Computed values

At the scalar-relativistic CCSD(T) level, the Fe–Hg pair (neutral atoms, isolated) (lowest-lying state found, central collision (b = 0), energy in the centre-of-mass frame) (remark: not checked against measurements; less sure, as one determinant describes the pair poorly) shows a distance of closest approach (at 1 eV) of 2.313 Å, a distance of closest approach (at 3 eV) of 2.020 Å, a distance of closest approach (at 10 eV) of 1.714 Å, a distance of closest approach (at 30 eV) of 1.438 Å and a distance of closest approach (at 100 eV) of 1.131 Å.
At the r²SCAN level, a Hf vacancy defect in hafnium silicide (HfSi) in Pnma, #62 (remark: this method missed its lab check on diffusion in compounds; a lower path may exist) shows a migration barrier (along a) of 4.09 eV, an activation energy of diffusion, formation plus migration (along a, stoichiometric crystal at 300 °C) of 6.35 eV, a migration barrier (along c) of 4.09 eV and an activation energy of diffusion, formation plus migration (along c, stoichiometric crystal at 300 °C) of 6.35 eV.